Calculated properties

* polar orthorhombic hafnium(IV) oxide (space group Pca2_1), Mg-on-Hf substitution next to a N-on-O substitution (Mg_{Hf}–N_{O}), charge +3, at a 3-fold site of O, C1 symmetry, local vibrational mode: the highest of 3: HSE06 at r2SCAN's lattice (remark: its lab check passed, but had no case like this) ω_harm 1419 cm-1
* zircon-type ZrSiO4, interstitial H atom next to an interstitial H atom (H_{i}–H_{i}), charge 0, C2 symmetry, local vibrational mode: the 2nd highest of 2, mainly a rattling of the whole H2 molecule: RPBE at r2SCAN's lattice ω_harm 1146 cm-1